DFT results

mBEEF gives La2Al2Te (R-3m) a formation enthalpy of -1.1 eV/atom. LDA gives Al3InP2As2 (Pmm2) a formation enthalpy of -0.4 eV/atom.